Calculated properties

B6As [R-3m], (0001) surface / r2SCAN+rVV10 (remark: may be polar) / surface energy σ 3.10 J/m²
Zr4TiSiSb2(310) surface [I4/mcm] / r2SCAN+rVV10 / surface energy σ 1.88 J/m²